Simulation summary

formula	space group	case	method	remark	result
SrAl3Si	I4mm	point defect Zn_Si, 1 out of 5	DFT-r2SCAN	-	substitutional energy -0.4 eV
In3Al5N7P	P3m1	neutral point defect V_Al (site 5 of 5), supercell size: 48 atoms, reference: pure elements	DFT-r2SCAN	-	formation energy 0.7 eV
wurtzite-stannite Cu2ZnGeS4	-	point defect Co_Cu, 25% Co substitution	SCAN	-	total spin moment per cell 2 μB; largest single-site spin moment (m_max) 1.832 μB
Mg2Cr2O7	C2/m	(1 1 0) face, d_slab = 14.8 Å	DFT-PBEsol	-	surface energy γ 0.6 J m⁻²
Cs6Na2Pb7Sb	P1	far pair	rVV10	doubtful: it includes the strain energy of another functional's geometry	defect pairing energy (negative when pairing is favourable) 0.110 eV
NiPtO3	R-3	(11-20) face, d_slab = 10.3 Å	DFT-HSE06	not the ground state; doubtful	electron affinity χ 6.1 eV
Sc2PtSn	P4/mmm	-	DFT-r2SCAN	-	a 3.296 Å; c lattice constant 7.500 Å; density 8.231 g/cm³; average nearest-neighbor distance 2.920 Å; min. internuclear distance 2.842 Å
Pt2Te	P6_3/mmc	(0001) face, d_slab = 4.3 Å	r2SCAN+SOC	-	work function Φ 4.9 eV